Within harmonic transition-state theory on r²SCAN+rVV10//rev-vdW-DF2, Rh(CH$_2$CHCH$_2$)(CO)$_2$* → Rh(CH$_2$CHCH)(CO)$_2$* + H* on Rh(211) precovered with 1.9 CH$_2$CHCH$_2$/nm² (cell cross-section 1.07 nm^2) (remark: the same calculation in rev-vdW-DF2 missed its lab check on clean surfaces' barriers; the slab's lower magnetic state isn't used; may be too fast, as any rise to the separated fragments isn't counted) is found to have a log₁₀ of the reaction probability per gas-surface collision at 300 °C, without blocking by the layer of 0.0.
the oxidative attack of H$_2$SO$_5$ on the Si–Si bond of SiH(OH)$_2$–SiH$_3$ (a cluster representing silicon) in water (one-step oxidation mechanism, with 3 additional explicit waters, etchant as a preformed complex at 1 M) was studied in ωB97M-V/SMD//B3LYP-D4 (remark: this method missed its lab check), where its electronic energy of the entrance-channel complex relative to the separated-reactant asymptote equals -41.9 kJ/mol, its electronic energy of the transition state relative to the separated reactants (2 Si-O bonds form, Si-Si breaks, O-O breaks and 3 H transfers) equals 29.6 kJ/mol and its electronic energy of the post-reaction complex with respect to the separated reactants equals -608.0 kJ/mol.
Within r²SCAN+rVV10, tetragonal (P42/nmc) Hf0.25Zr0.75O2 with Si on 3.12% of the cation sites (stress-free, one quasi-random Zr24Hf7SiO64 cell) (remark: not checked against measurements) is found to have a one third of the trace of the optical dielectric tensor of 4.98.
an intermediate of the gas-phase addition Mo((CH3)3CN)2Cl2 + BH3 → MoH(BH2NC(CH3)3)((CH3)3CN)Cl2 (singlet, with both the old and the new bonds) was studied in PBE0-D3(BJ)//ωB97X-D3(BJ) (remark: not checked against measurements), where its ΔH_298 with respect to the isolated reactants equals -137.5 kJ/mol.
the aqueous cleavage of the Si-O bond of Si(OH)3-OB(OH)3⁻ (a cluster model of borosilicate glass) by H3PO4 with H3O⁺ (3 extra explicit H2O, [preassociated etchant] = 1 M, associative alternative to the lowest-energy path found) was studied in ωB97M-V/C-PCM//B3LYP-D4 (remark: this method missed its lab check), where its ΔG‡ at 25 °C (maximum rise in G from the reactants or any prior minimum) equals 66.2 kJ/mol.
Cr migration by the vacancy mechanism in Ni3Si (Pm-3m) (on Ni's site, paired with a vacancy of Ni) was studied in optB86b-vdW on r²SCAN geometries (remark: not checked against measurements), where its solute–vacancy binding energy (positive = attractive) equals 0.00 eV.
Within TASK on r²SCAN+rVV10 geometries, a T-phase (P4mm) PbTiO$_3$ (001) layer between two grounded Rh (001) contacts (film of 16 cation layers, bottom termination TiO$_2$, top termination PbO, face-centred cubic Rh electrodes matched to the film lattice, ideal abrupt interfaces, single-domain) (remark: not checked against measurements; carriers spilled into the film in r2SCAN+rVV10, so barriers and fields reflect a pinned band edge, not the interface; such voltages were far off in lab checks, mostly with the wrong sign) is found to have a V$_{bi}$ at D = 0 (top electron barrier minus bottom) of 0.88 V.
Within r²SCAN+rVV10, the reaction Si-H* + Zr(MeCp)2Me(OMe) → Si-Zr(MeCp)2(OMe)* + CH4 (ligand exchange on a hydrogen-ended surface) on Si(100)-(2×1):H (one H per dimer atom) (slab area 1.18 nm² per cell) (remark: crowded by its periodic images) is found to have a change in outward dipole moment per cell from the initial surface to the transition state of 0.72 e Å, a Hirshfeld charge on the reacting Si atom in the transition state of 0.00 e, a Hirshfeld charge on the reacting H atom in the transition state of -0.05 e, a Hirshfeld charge on the reacting Zr atom in the transition state of 0.89 e and a Hirshfeld charge on the reacting C atom in the transition state of -0.22 e.
Within r²SCAN on HSE06 geometries, $\mathrm{Hf_{Zr}}$-$\mathrm{Ti_{Zr}}$ in m-zirconia (charge -1, spin 1/2, about C1 symmetry, nucleus: O with 3 Zr at 2.14 to 2.25 Å and 1 Ti at 2.20 Å, 2.2 Å from the atom with the most spin) is found to have a ¹⁷O NQCC of -0.52 MHz and a ∫(ρ↑ − ρ↓) dV over the atom's Voronoi cell of 0.009 electrons.
HBr adsorbed on Ge(111), with one Cl on each top Ge atom (coverage 0.80 per nm², intact) was studied in rev-vdW-DF2//r²SCAN+rVV10 (remark: not checked against measurements), where its E$_{ads}$ (negative for stable adsorption) equals -0.14 eV.
Within rev-vdW-DF2//r²SCAN+rVV10, the etch step F2(g) → F (on a further Ge) + F (on a further Si), with the surface's Si-Ge and Ge-F parted, and Ge-F formed (the first reaction of F2 near the Si-Si back bond of (*Si)SiF3; once the site has reacted with 2 F2) on Si$_{0.5}$Ge$_{0.5}$(100) (2×1) reconstruction with one F on each atom of the dimers (near the site: one Si atom starts bonded to Si at 2.34, Si at 2.36, Si at 2.38, Ge at 2.40 Å, 1.22 nm² cell) (remark: r2SCAN+rVV10 missed its lab check on barriers; another bond may react more easily; one random arrangement of the alloy; the saddle may be that of another motion) is found to have an activation energy from the adsorbed state of 0.06 eV, a transition state energy with respect to the separated reactants of -0.08 eV, an E$_b$,rev of 5.65 eV and an overall barrier (largest rise from any state to a later one) of 0.06 eV.
An In atom (with a share of the trapped electrons; neighbours O at 2.05, 2.16, 2.40 and 2.50 Å; nearest metal In at 2.78 Å; 4.28 Å from the defect) at interstitial H (charge -1; as a hydroxyl; nearest metals Ga at 2.4 Å, Ga at 2.6 Å, In at 2.6 Å, Ga at 2.7 Å and In at 3.0 Å) in amorphous In-Ga oxide (In:Ga = 1:2) was studied in r2SCAN meta-GGA (remark: such values missed their lab check, which had only other elements; a learned potential made the glass; metals trap two of the electrons, and in HSE06 such forms are almost never as stable as charge +1), where its C_Q (e²qQ/h) of ¹¹⁵In equals -476 MHz and its EFG tensor asymmetry equals 0.42.
An O atom (bonded to 2 Ga and 1 Zn; 3.12 Å from the defect) at interstitial H (charge -1; as a hydroxyl; nearest metals Ga at 2.4 Å, Ga at 2.5 Å, Ga at 2.6 Å, Ga at 2.6 Å and Ga at 2.9 Å) in amorphous Ga-Zn oxide (Ga:Zn = 5:1) was studied in r2SCAN meta-GGA (remark: not checked against measurements; a learned potential made the glass; metals trap two of the electrons; includes a lasting rearrangement of the glass; without the cell's charged background, about 0.2 eV higher per unit of positive charge; with the core hole its sign may differ), where its O 1s binding energy shift without final-state effects, relative to the O average in the defect-free film equals 0.23 eV and its defect-induced initial-state shift in the O 1s binding energy of the same atom equals -0.04 eV.
Within LDA on r²SCAN+rVV10 geometries, a ferroelectric o-phase (Pca21) HfO$_2$ (001) layer between two grounded Mo (110) contacts (8 cation planes thick, bcc Mo strained to fit the film, abrupt single-domain model, polarization counted from cubic fluorite, with 1/2 N added for each outermost cation at its top interface) (remark: not checked against measurements) is found to have a Δ[(φ$_n$,top + φ$_n$,bottom)/2] between polarization states (up − down) of -0.26 eV and an areal energy difference ΔE/A (polarised up minus polarised down) of -0.12 J m-2.
The etch step (*N)3Si(OH) + H2O(g) + H2O(g) → (*N)2Si(OH)2 + *NH + H2O(g) (H2O breaking the Si-N back bond, with a second H2O as the proton's relay) on β-phase Si$_3$N$_4$ (10$\bar{1}$0) surface functionalized with NH$_2$ at 4.5 groups/nm² and NH at 4.5 groups/nm² (supercell cross-section 1.32 nm²) was studied in HSE06-D3(BJ)//r²SCAN+rVV10 (remark: not checked against measurements), where its co-adsorption energy of the two reactant molecules (negative if bound) equals -1.24 eV, its relative energy of the separated products (separated reactants = 0) equals 0.36 eV, its energy of the separated products relative to the separated reactants for the best site found equals -0.27 eV and its relative energy of the adsorbed product state (separated reactants = 0) equals 0.04 eV.
Within ωB97M-V//ωB97X-D3(BJ), the reactant complex of the gas-phase protolysis SiH(N(CH3)2)3 + HCl → SiCl(N(CH3)2)3 + H2 (in the singlet electronic state) (remark: not checked against measurements) is found to have a ΔH_298 with respect to the isolated reactants of -34.5 kJ/mol.
Within DFT-LDA, perovskite CaTiO3 with 6 Nd for Ca and 6 Al for Ti in 8 formula units (one quasi-random cell, stress-free, space group Pm, pseudocubic axes a ≤ b ≤ c, single domain at 0 K and fixed strain) (remark: not checked against measurements; r2SCAN+rVV10 overestimates undoped CaTiO3's permittivity) is found to have an a-axis relative permittivity between −1 and +1 MV/cm of 29.3, a change in a-axis polarization from 0 to 1 MV/cm of 2.51 μC cm⁻² and a capacitive energy density at an a-axis electric field of 1 MV/cm of 1.25 J/cm³.
Within r²SCAN+rVV10 on rescaled rev-vdW-DF2 geometries, F penetration into CoSi$_2$(110) (Co/Si termination) (F coverage 1.2 atoms/nm², from the most stable surface site to the most stable subsurface site up to 2.15 Å deep) (remark: not checked against measurements) is found to have a zero-point-exclusive overall barrier height of 4.56 eV.
Within ωB97M-V//ωB97X-D3(BJ), gaseous PMe(tBu) (name: (tert-butyl)(methyl)phosphorus) (remark: not checked against measurements) is found to have an EA (adiabatic) of 0.82 eV.
Within r²SCAN+rVV10//rev-vdW-DF2, HCOOH* → HCOO* + H* on Ru(0001) precovered with 1.3 hfac nm⁻² (1.59 nm² cell, hfac: hexafluoroacetylacetonate) (remark: the same calculation in rev-vdW-DF2 missed its lab check on clean surfaces' barriers; any barrier to entering the layer is left out) is found to have a saddle-point energy with respect to the gaseous reactant of -0.78 eV.
Within LAK on r²SCAN geometries, the 7 In atoms in amorphous 1:3:6 indium-gallium-zinc oxide (defect-free quenched configuration #8) (remark: such values missed their lab check, which had only other elements; a learned potential made the glass) is found to have an absolute indium-115 quadrupolar coupling C_Q averaged over all indium atoms of 216 MHz and a mean absolute ¹¹⁵In quadrupolar coupling constant C_Q over the 6 sites coordinated by 5 O atoms of 221 MHz.
Within rev-vdW-DF2, subsurface S_i in Pd(100) (1.6 S/nm², most stable site at depth ≤ 2.15 Å) (remark: a host atom moved far off its site) is found to have a z(S) − z(top atoms of clean surface) of -0.86 angstrom, a closest sulfur–palladium contact distance of 2.13 angstrom and a Bader charge on S of -0.03 e.
Within ωB97X-D3(BJ), the gas-phase ligand exchange Ru(acac)3 + BH3 → RuH(acac)2 + BH2OC(CH3)(CHC(CH3)(O)) (acac: acetylacetonate) is found to have a length of the newly formed Ru–H bond in the first product of 1.53 angstrom, a Ru–H Mayer bond order in the first product (new bond) of 1.00, a q_Ru (Hirshfeld, product 1) of 0.46 e, a newly formed B–O bond distance in product 2 of 1.53 angstrom, a Mayer bond order (MBO) of the newly formed B–O bond in the second product of 1.58 and a Hirshfeld charge on B in the second product of 0.06 e.
Within rev-vdW-DF2, the reaction Ni(acac)2(g) + 6 (CH3)2NNH2(g) → Ni(s) + 3 C2H2(g) + 12 HCN(g) + 4 CO(g) + 22 H2(g) (acac: acetylacetonate) (remark: this method missed its lab check, putting depositions too far uphill) is found to have an electronic contribution to the reaction energy of 31.55 eV, a ΔG at 200 °C with each gas at 1 bar of 2.70 eV, a ΔG at 300 °C with each gas at 1 bar of -2.07 eV and a ΔG at 400 °C with each gas at 1 bar of -6.89 eV.